crystal & symmetry & method & remark & result \\
\hline
RbBaF$_{3}$ & No. 161 & PBE0+SOC & - & elastic constant C33 32.40 GPa; elastic constant C44 14.39 GPa; Poisson's ratio (Hill average) 0.327; longitudinal speed of sound in a polycrystal 3.464 km/s; transverse speed of sound in a polycrystal 1.757 km/s; elastic Debye temperature 203.6 K \\
TiAl$_{2}$ & No. 194 & BEEF-vdW & doubtful: the average over energy may be far from the value at the Fermi level itself, and can even change the other way & density of states within about 0.4 eV of the Fermi level 0.516 states/eV per atom \\